Simulation summary

monoclinic B6As5Sb in #6 / GFN1-xTB (tight binding) / lowest optical-branch frequency at the BZ center (negative for an imaginary mode) 92.32 cm-1
CBrN in Pmmn, at 1.5 GPa / r2SCAN+D3(BJ) / lowest optical-branch frequency at the BZ center (negative for an imaginary mode) 68.42 cm-1
monoclinic Pb10SSeTe8 in #12 / PET-OMat-S (machine-learned potential) / lowest optical-branch frequency at the BZ center (negative for an imaginary mode) -66.43 cm-1
hexagonal CaRh3Si2 in #191 / HSE / lowest optical-branch frequency at the BZ center (negative for an imaginary mode) 95.06 cm-1
trigonal TlRhCrO6 in #149 / SevenNet-0 (machine-learned potential) / lowest optical-branch frequency at the BZ center (negative for an imaginary mode) 52.77 cm-1
tetragonal Y5CSe4 in #87 / GGA-PBEsol / lowest optical-branch frequency at the BZ center (negative for an imaginary mode) 84.95 cm-1
monoclinic SnF4 in #15, at 3 GPa / rVV10 / lowest optical-branch frequency at the BZ center (negative for an imaginary mode) 109.9 cm-1
monoclinic HfNb4 in #12 / PET-OMAD-S (machine-learned potential) / lowest optical-branch frequency at the BZ center (negative for an imaginary mode) 66.25 cm-1
layered LiCrO2, +1.6% uniaxial strain along [0001] / rigid-ion Morse (force field) (remark: not the ground state) / lowest optical-branch frequency at the BZ center (negative for an imaginary mode) 238.9 cm-1
orthorhombic CsAuHgSe2 in #67 / GGA-PBEsol / lowest optical-branch frequency at the BZ center (negative for an imaginary mode) 28.09 cm-1 / average high-frequency dielectric constant 6.927 / directionally averaged long-wavelength refractive index 2.632
hexagonal ScFe5 in #191 / MACE-MPA-0 (machine-learned potential) / lowest optical-branch frequency at the BZ center (negative for an imaginary mode) 118.5 cm-1
orthorhombic ZrIr2Si in #63 / PET-OMat-S (machine-learned potential) / lowest optical-branch frequency at the BZ center (negative for an imaginary mode) 74.82 cm-1